Computed values

At the mTASK level, Pd1 Rh2 Ru1(110) surface [P4/mmm] (7.6 Å slab) shows an electronic density of states near the Fermi level (within about 0.2 eV) of 1.143 states/eV per atom.
According to AM05, C4 Mo2 Si1 Zr1(112̄0) surface [P3m1] (3.4 Å slab) has an electronic density of states near the Fermi level (within about 0.2 eV) of 0.635 states/eV per atom.
According to mBEEF, Mg1 Pd2 Zr1 [P4/mmm] has an electronic density of states near the Fermi level (within about 0.2 eV) of 0.627 states/eV per atom and an average v_F of 5.190 10⁵ m/s.
According to DFT-PBEsol, Ag1 Co1 Cu5 [R3m] has an electronic density of states near the Fermi level (within about 0.2 eV) of 0.497 states/eV per atom, a spin polarization around the Fermi energy of -36.61 % and a largest atomic spin magnetic moment of 1.612 Bohr magnetons.
According to DFT (LDA), the (110) surface of CoPt2Cu [P4/mmm] (5.7 Å film) has an electronic density of states near the Fermi level (within about 0.2 eV) of 1.298 states/eV per atom, a spin polarization around the Fermi energy of -54.74 % and a largest atomic spin magnetic moment of 2.020 Bohr magnetons.
According to HISS, N1 Sc2 [P6₃mc] has an electronic density of states near the Fermi level (within about 0.2 eV) of 0.539 states/eV per atom.
According to EV93, the (100) surface of NbNi2Al5 [I4/mmm] (3.9 Å film) has an electronic density of states near the Fermi level (within about 0.2 eV) of 0.559 states/eV per atom.
According to DFT (r2SCAN), the (100) surface of UPb2 [Cmmm] (9.0 Å film) has an electronic density of states near the Fermi level (within about 0.2 eV) of 1.155 states/eV per atom, a spin polarization around the Fermi energy of 19.39 % and a largest atomic spin magnetic moment of 1.798 Bohr magnetons.
At the DFT-PBEsol level, Mo2 Si6 Ta1(100) surface [C2/m] (11.8 Å slab) shows an electronic density of states near the Fermi level (within about 0.2 eV) of 0.348 states/eV per atom.
According to DFT (r2SCAN), a slab model of the (001) surface of Nb8 Ta1 Ti2 (approximately 12 Å thick, indexed in the ordered unit cell, with V on the outermost Nb sites) has an electronic density of states near the Fermi level (within about 0.2 eV) of 1.247 states/eV per atom, a spin polarization around the Fermi energy of 4.33 % and a largest atomic spin magnetic moment of 2.437 Bohr magnetons.
According to DFT (r2SCAN), Zr2Ag4Zn3 [Fmmm] has an electronic density of states near the Fermi level (within about 0.2 eV) of 0.403 states/eV per atom.
At the DFT (r2SCAN) level, Pd2 Sn1 Y1(101̄0) surface [P6₃/mmc] (3.9 Å slab) (remark: doubtful) shows an electronic density of states near the Fermi level (within about 0.2 eV) of 0.560 states/eV per atom.